Computed values

When matlockite-type BaFBr is calculated with PBE (remark: without LO-TO splitting), the top optical phonon is 250 cm-1. When HfPtSn (F-43m) (on the lattice of TiPtSn) is calculated with GW (G0W0@PBE), the calculated band gap is 1.30 eV. When Ba₂PbSnO₆ (P4/mmm) is calculated with MACE-MPA-0 (machine-learned potential), the energy of formation is -2.07 eV/atom. When LiHS (lithium hydrogen sulfide) (Pmc2₁) is calculated with MS2 (remark: doubtful: it includes the strain energy of another functional's geometry), the energy relative to the Pcca structure is -0.040 meV/atom.